Simulation summary

cubic Cs2NaAlF6 [Fm-3m], +1% biaxial strain in the (001) plane
functional: HSE06
theoretical VBM–CBM gap: 8.97 eV

Ti2AlC [R-3m]
functional: LDA
wavenumber of the lowest-lying optical phonon at the Brillouin zone centre (negative if imaginary): 183.5 cm-1

HfTaIr₄Zn₂ [P4/mmm, No. 123]
functional: r2SCAN
DOS within ~0.2 eV of EF: 0.252 states/eV per atom

PtPd [P-6m2]
functional: revTPSS
DOS within ~0.2 eV of EF: 1.975 states/eV per atom
avg. Fermi velocity vF: 2.831 10⁵ m/s

MnFeAuAl₃ [I4/mmm, No. 139]
functional: PBEsol
magnetization M: 0.34 μ_B/atom

Y2Cu2Sn [Cmmm]
functional: PBEsol
cell length a: 4.251 Å
lattice parameter b: 13.53 Å
unit cell dimension c: 3.567 Å
mass density: 6.855 g/cm³
mean nearest-neighbour (NN) spacing: 2.693 Å

Fe2Pd3Ni [C2/m]
functional: PBEsol
cell length a: 8.230 Å
lattice parameter b: 3.773 Å
unit cell dimension c: 5.258 Å
mass density: 10.39 g/cm³
mean nearest-neighbour (NN) spacing: 2.606 Å
angle between the a and c axes of the conventional cell: 106.5 degrees

CsOsF₆ (cesium hexafluoroosmate(V)) [R-3m, No. 166], sheared by +1.2% between the [1-100] and [11-20] axes
functional: PBEsol+SOC
magnetization M: 0.35 μ_B/atom